Computed values

Formula; Space group; Functional; Volume [Å³ per atom]
B₄N₃P; #156; PBEsol; 7.1